GGA-PBEsol run on (11-20)-oriented Al2AsSb surface (R3m, rhombohedral), film thickness 10.5 Å finished: calculated minimum direct band gap = 0.906 eV